Calculated properties

At the PET-OMat-S (machine-learned potential) level, tetragonal C2 Ge1 Sn1 Ta2 (No. 119) shows a lowest zone-center optical phonon frequency (negative if imaginary) of -25.17 cm-1.
At the GGA-PBEsol level, rhombohedral Be1 S4 Te1 Zn4 (No. 160) (-1.2% uniaxial strain parallel to [11-20]) shows a lowest zone-center optical phonon frequency (negative if imaginary) of 34.17 cm-1.